According to r2SCAN ΔSCF on r2SCAN+rVV10 geometries, a surface Al atom (bonded to 3 O, and to F of the adsorbate; 0.3 Å above the adsorbate-free surface's top heavy atom) beside intact adsorbed MoF6 on bare α-Al2O3 (0001) substrate (0.73 nm⁻² coverage) (remark: its lab check passed, but had no case like this; partly dissociated, with a bond stretched by over 18%; at best metastable, as a reacted form is lower; a bond of the surface opens) has a core-level Al 2p3/2 binding-energy shift (relative to the substrate's own line) of -0.04 eV, an initial-state part of the Al 2p3/2 shift (relative to the substrate's own line) of -0.51 eV and a final-state (screening) part of the Al 2p3/2 shift (relative to the substrate's own line) of 0.47 eV.